DFT results

crystal & case & functional & remark & ΔΦ$_{Bn}$ (top interface, vs. stoichiometric interface) [eV] \\
\hline
a shorted capacitor of polar (Pca21) Hf0.5Zr0.5O2 (111) between Ru(0001) electrodes & 6 cation planes thick, ordered alloy, hcp Ru strained to fit the film, abrupt single-domain model, polarization counted from cubic fluorite, with La in place of all the outermost cations and 1/2 O removed for each outermost cation at its top interface, polarized toward the top interface & LDA on r²SCAN+rVV10 geometries & not checked against measurements & 0.17 \\
a shorted capacitor of polar (Pca21) Hf0.5Zr0.5O2 (001) between Mo(110) electrodes & 8 cation planes thick, ordered alloy, bcc Mo strained to fit the film, abrupt single-domain model, polarization counted from cubic fluorite, with Ta in place of all the outermost cations and 1/2 O added for each outermost cation at its top interface, polarized away from the top interface & TASK on r²SCAN+rVV10 geometries & not checked against measurements & 0.45 \\
a shorted capacitor of polar (Pca21) Hf0.5Zr0.5O2 (001) between W(110) electrodes & 8 cation planes thick, ordered alloy, bcc W strained to fit the film, abrupt single-domain model, polarization counted from cubic fluorite, with Ti in place of all the outermost cations at its top interface, polarized toward the top interface & LDA on r²SCAN+rVV10 geometries & not checked against measurements & 0.08 \\